First-principles data

PtPdAgGa (#99); vdW-DF2; energy of formation: -0.30 eV/atom